Computed values

According to PBE, PtIr (Pm-3m) has a DOS within ~0.2 eV of EF of 1.574 states/eV per atom.
According to LDA, an isolated sheet of TaHf3S3Se5 has a DOS within ~0.2 eV of EF of 0.287 states/eV per atom.
According to optB88-vdW, bismuth(I) iodide (BiI) (Fm-3m) has a DOS within ~0.2 eV of EF of 0.845 states/eV per atom and an average Fermi velocity of 10.20 10⁵ m/s.
In the lab, FeCo (Pm-3m) at ambient pressure shows an ordered moment of 2.9 μB (for Fe). According to LDA, alpha′-FeCo (at p = 4.5 GPa) has a DOS within ~0.2 eV of EF of 0.941 states/eV per atom, an average Fermi velocity of 3.105 10⁵ m/s, a spin polarization near EF of -65.30 % and a highest spin magnetic moment among all atomic sites of 2.508 μ_B.